At the strained cells' levels (r2SCAN, without spin-orbit coupling) level, CdAlSbSe in #160 (temperature: 600, bands: hse06, carriers: holes, doping: 19) shows a valence-band deformation potential of 3.1 eV.
According to strained cells' levels (r2SCAN, without spin-orbit coupling), Na$_{2}$MgSi in #129 has a valence-band deformation potential of 1.8 eV.
At the strained cells' levels (r2SCAN, without spin-orbit coupling) level, Li$_{3}$Zr$_{3}$TiNi$_{4}$In$_{3}$Pb in #8 (temperature: 300, bands: hse06, carriers: holes, doping: 19) shows a valence-band deformation potential of 1.8 eV.
According to strained cells' levels (r2SCAN, without spin-orbit coupling), SrY$_{2}$Te$_{4}$ in #10 has a valence-band deformation potential of 2.3 eV.
At the strained cells' levels (r2SCAN, without spin-orbit coupling) level, Zn$_{13}$Sb$_{10}$ in #5 (temperature: 600, bands: hse06, carriers: holes, doping: 19) shows a valence-band deformation potential of 1.5 eV.
At the strained cells' levels (r2SCAN, without spin-orbit coupling) level, NiGeS in #198 (temperature: 600, bands: hse06, carriers: holes, doping: 19) shows a valence-band deformation potential of 1.9 eV.
At the strained cells' levels (r2SCAN, without spin-orbit coupling) level, dicopper sulfate in #70 (temperature: 600, bands: hse06, carriers: holes, doping: 19) shows a valence-band deformation potential of 3.7 eV.
According to strained cells' levels (r2SCAN, without spin-orbit coupling), ordered SnTe$_{0.5}$S$_{0.5}$ in #31 (temperature: 900, bands: hse06, carriers: holes, doping: 19) has a valence-band deformation potential of 3.3 eV.
According to strained cells' levels (r2SCAN, without spin-orbit coupling), MgNb$_{4}$Se$_{8}$ in #216 (temperature: 600, bands: hse06, carriers: holes, doping: 19) has a valence-band deformation potential of 0.9 eV.
According to strained cells' levels (r2SCAN, without spin-orbit coupling), Ag2InGaTe2Se2 in Pc has a valence-band deformation potential of 2.7 eV.
At the strained cells' levels (r2SCAN, without spin-orbit coupling) level, MgHg2CdTe4 in I-42m shows a valence-band deformation potential of 1.7 eV.
According to strained cells' levels (r2SCAN, without spin-orbit coupling), Y$_{4}$Rh$_{3}$PtSbTe$_{3}$ in #160 (temperature: 600, bands: hse06, carriers: holes, doping: 19) has a valence-band deformation potential of 2.4 eV.
According to strained cells' levels (r2SCAN, without spin-orbit coupling), LiTaI$_{6}$ in #148 (temperature: 900, bands: hse06, carriers: holes, doping: 19) has a valence-band deformation potential of 1.9 eV.
At the strained cells' levels (r2SCAN, without spin-orbit coupling) level, InGa12AlN14 in Pmc21 shows a valence-band deformation potential of 2.1 eV.
According to strained cells' levels (r2SCAN, without spin-orbit coupling), In$_{2}$GeS in #122 (temperature: 900, bands: hse06, carriers: holes, doping: 19) has a valence-band deformation potential of 0.9 eV.
At the strained cells' levels (r2SCAN, without spin-orbit coupling) level, TiAuIn in #216 (temperature: 300, bands: hse06, carriers: holes, doping: 19) shows a valence-band deformation potential of 0.6 eV.
According to strained cells' levels (r2SCAN, without spin-orbit coupling), Be3As2 in Ia-3 (temperature: 900, bands: hse06, carriers: holes, doping: 19) has a valence-band deformation potential of 2.4 eV.
At the strained cells' levels (r2SCAN, without spin-orbit coupling) level, Pt4Ge3Sb2Te3 in R3 (temperature: 300, bands: hse06, carriers: holes, doping: 19) shows a valence-band deformation potential of 2.3 eV.
At the strained cells' levels (r2SCAN, without spin-orbit coupling) level, SrZn$_{2}$Sb$_{2}$ in #62 (temperature: 300, bands: hse06, carriers: holes, doping: 19) shows a valence-band deformation potential of 2.5 eV.
According to strained cells' levels (r2SCAN, without spin-orbit coupling), HgAsP in #20 (temperature: 600, bands: hse06, carriers: holes, doping: 19) has a valence-band deformation potential of 0.7 eV.
At the strained cells' levels (r2SCAN, without spin-orbit coupling) level, CuAuWTe$_{4}$ in #112 (temperature: 600, bands: hse06, carriers: holes, doping: 19) shows a valence-band deformation potential of 1.1 eV.
According to strained cells' levels (r2SCAN, without spin-orbit coupling), Be$_{2}$Sn$_{2}$AsP$_{3}$ in #5 has a valence-band deformation potential of 2.5 eV.
At the strained cells' levels (r2SCAN, without spin-orbit coupling) level, CaAg$_{2}$GeTe$_{4}$ in #121 (temperature: 900, bands: hse06, carriers: holes, doping: 19) shows a valence-band deformation potential of 1.4 eV.
At the strained cells' levels (r2SCAN, without spin-orbit coupling) level, ordered SnTe$_{0.2}$S$_{0.8}$ in #36 shows a valence-band deformation potential of 1.5 eV.
According to strained cells' levels (r2SCAN, without spin-orbit coupling), Te$_{7}$Se$_{2}$ in #13 (temperature: 300, bands: hse06, carriers: holes, doping: 19) has a valence-band deformation potential of 1.2 eV.
According to strained cells' levels (r2SCAN, without spin-orbit coupling), tetragonal rutile tin(IV) oxide has a valence-band deformation potential of 1.5 eV.
At the strained cells' levels (r2SCAN, without spin-orbit coupling) level, Zn$_{2}$AuInTe$_{4}$ in #82 shows a valence-band deformation potential of 2.3 eV.
At the strained cells' levels (r2SCAN, without spin-orbit coupling) level, Ag$_{2}$CdP$_{8}$ in #14 (temperature: 300, bands: hse06, carriers: holes, doping: 19) shows a valence-band deformation potential of 2.9 eV.
At the strained cells' levels (r2SCAN, without spin-orbit coupling) level, ScSbTe$_{3}$ in #70 (temperature: 600, bands: hse06, carriers: holes, doping: 19) shows a valence-band deformation potential of 2.2 eV.
According to strained cells' levels (r2SCAN, without spin-orbit coupling), ordered CdSe$_{1.5}$S$_{0.5}$ in #7 has a valence-band deformation potential of 2.3 eV.
According to strained cells' levels (r2SCAN, without spin-orbit coupling), BaNiC$_{2}$ in #76 (temperature: 600, bands: hse06, carriers: holes, doping: 19) has a valence-band deformation potential of 1.5 eV.
At the strained cells' levels (r2SCAN, without spin-orbit coupling) level, ZrPtSn in #216 (temperature: 300, bands: hse06, carriers: holes, doping: 19) shows a valence-band deformation potential of 2.0 eV.